Simulation summary

* Tl5In3C6 (Pm): OFR2 density of states within about 0.4 eV of the Fermi level 0.186 states/eV per atom
* Li3AlCu12 (Im-3m): vdW-DF3-opt1 density of states within about 0.4 eV of the Fermi level 0.315 states/eV per atom
* rhombohedral elemental bismuth, substitutional As (AsBi), substitution level 1/32: r2SCAN+SOC (remark: doubtful) density of states within about 0.4 eV of the Fermi level 0.163 states/eV per atom
* Mg2Pt5Sb (Pbam), neutral He at an interstitial site (He_i), simulation box of 32 atoms: r2SCAN+SOC density of states within about 0.4 eV of the Fermi level 0.339 states/eV per atom
* Ti3CrPt12 (P4/mmm), Zr substituting for Ti (site 2 of 2), 1 in 6: r2SCAN meta-GGA density of states within about 0.4 eV of the Fermi level 0.561 states/eV per atom, spin polarisation near the Fermi level 30.44 %, net spin moment of the cell 7.159 μB, largest spin moment on one atom 3.533 μB
* beta1-Cu3Al (Fm-3m), Al-site Mg (MgAl), substitution level 1/8: r2SCAN+SOC density of states within about 0.4 eV of the Fermi level 0.262 states/eV per atom
* Al2Mo4W (R3m): r2SCAN meta-GGA density of states within about 0.4 eV of the Fermi level 0.758 states/eV per atom, energy of mixing from Al2W5 and Al2Mo5 in the R-3m structure -18.27 meV/atom
* PdAu3Ag5Sn3 (P3m1): DFT (PBEsol) density of states within about 0.4 eV of the Fermi level 0.339 states/eV per atom
* Ta5Si3N (P6_3/mcm), Ta-site vanadium (17-fold site), 5% V doping: r2SCAN+SOC density of states within about 0.4 eV of the Fermi level 0.376 states/eV per atom
* NpIr2Si2 (P4/nmm): DFT (PBEsol) (remark: not the ground state) density of states within about 0.4 eV of the Fermi level 1.616 states/eV per atom, spin polarisation near the Fermi level 67.31 %, largest spin moment on one atom 3.311 μB
* Y2Cu6Al (P-3m1), Y-site Sc (ScY), substitution level 1/6: MVS density of states within about 0.4 eV of the Fermi level 0.461 states/eV per atom
* TiPdNiSn (F-43m), neutral Pd vacancy, 32-atom cell: DFT-LDA density of states within about 0.4 eV of the Fermi level 0.707 states/eV per atom
* Ni2In3 (P-3m1), In-site Y (YIn) (6-fold site), substitution level 1/18: r2SCAN meta-GGA density of states within about 0.4 eV of the Fermi level 0.339 states/eV per atom
* La4Ag3Sn (I4/mmm), Sn-site Bi (BiSn), substitution level 1/4: r2SCAN+SOC density of states within about 0.4 eV of the Fermi level 0.972 states/eV per atom
* YZrZn (Cmcm), Hf substituting for Zr, 1 in 12: r2SCAN-L density of states within about 0.4 eV of the Fermi level 0.847 states/eV per atom
* CoCuAl2 (Cmme): HSE12s density of states within about 0.4 eV of the Fermi level 0.100 states/eV per atom
* TaSi2 (P3112), Be substituting for Si, 1 in 18: DFT-LDA density of states within about 0.4 eV of the Fermi level 0.277 states/eV per atom
* ScAgGe (P-6m2): r2SCAN+SOC density of states within about 0.4 eV of the Fermi level 0.327 states/eV per atom
* Ta4CuTe4Se4 (I-4m2), neutral B at an interstitial site (B_i), simulation box of 26 atoms: r2SCAN+D3(BJ)-ATM+SOC density of states within about 0.4 eV of the Fermi level 0.359 states/eV per atom
* Ta2Nb4C3N3 (P-3m1), S substituting for N (next to 6 Ta), 1 in 12: HISS density of states within about 0.4 eV of the Fermi level 0.234 states/eV per atom
* Mg2IrAl3 (P6_3/mmc): HSE06 hybrid DFT density of states within about 0.4 eV of the Fermi level 0.329 states/eV per atom
* Ti2Ni (Fd-3m), Ti-site Hf (HfTi) (6-fold site), substitution level 1/16: r2SCAN+rVV10 density of states within about 0.4 eV of the Fermi level 1.171 states/eV per atom
* MgY4AuZn2 (R-3m), Mg-site In (InMg), substitution level 1/4: SG4 density of states within about 0.4 eV of the Fermi level 0.825 states/eV per atom
* NbW4Mo (C2/m), W-site Zr (ZrW) (next to 2 Mo, 1 Nb and 5 W), substitution level 1/24: SOGGA (remark: doubtful) density of states within about 0.4 eV of the Fermi level 0.468 states/eV per atom